Computed values

## PtN2 (Pa-3), +1.6% biaxial strain in the (001) plane
PBEsol results
ε(0): 21.7